Simulation summary

crystal, space group, functional, result
Ag3NbS4, P-43m, r2SCAN meta-GGA, isotropic shear modulus μ (Hill approximation) 11.67 GPa; E_VRH 30.35 GPa; elastic tensor component C11 55.77 GPa; elastic tensor component C12 10.17 GPa; elastic tensor component C44 7.19 GPa
trigonal MoSSe, P-3m1, DFT-LDA, isotropic shear modulus μ (Hill approximation) 33.49 GPa; E_VRH 83.44 GPa; elastic tensor component C11 214.3 GPa; elastic tensor component C12 56.71 GPa; elastic tensor component C13 18.60 GPa
hexagonal Cs2HfPCl, P-6m2, PET-OMat-S (machine-learned potential), isotropic shear modulus μ (Hill approximation) 6.52 GPa; E_VRH 18.10 GPa; elastic tensor component C11 46.26 GPa; elastic tensor component C12 38.18 GPa; elastic tensor component C13 8.52 GPa; elastic tensor component C33 46.25 GPa
InAg3O2, R-3m, SevenNet-0 (machine-learned potential), isotropic shear modulus μ (Hill approximation) 4.43 GPa; E_VRH 12.95 GPa; elastic tensor component C11 60.77 GPa; elastic tensor component C12 44.77 GPa; elastic tensor component C13 54.41 GPa; elastic tensor component C33 94.49 GPa